{"compound": "amorphous InGaZnO4 of low density (5.53 g/cm³)", "system": "O atom (bonded to 1 In and 2 Ga; 3.08 Å from the defect) at interstitial H (charge +1; as a hydroxyl; nearest metals In at 2.6 Å, In at 2.6 Å, In at 2.7 Å, Ga at 2.8 Å and Ga at 2.8 Å)", "method": "LAK on r2SCAN geometries", "remark": "such values missed their lab check; a learned potential made the glass; includes a lasting rearrangement of the glass", "quadrupole coupling C_Q of ¹⁷O [MHz]": 5.14}
{"compound": "α-cristobalite SiO₂(101) surface with 4.9 single silanol groups per nm²", "system": "O atom (in C3H9OSi; bonded to C and Si; accepting an H bond from O) of the adsorbed product of the step O-SiMe3* + H2O2 → O-SiMe2(OMe)* + H2O (earlier: SiMe3(NMe2) binds at O-H and loses NMe2 as HNMe2), coverage 0.61 per nm²", "method": "HSE06 ΔSCF on r2SCAN+rVV10 geometries", "remark": "its lab check passed, but had no case like this; the product may have lower forms", "core-level O 1s binding energy (from the vacuum level of the adsorbate-free surface, calibrated to one measured line) [eV]": 538.17, "core-level O 1s binding-energy shift (relative to the substrate's own line) [eV]": 0.22}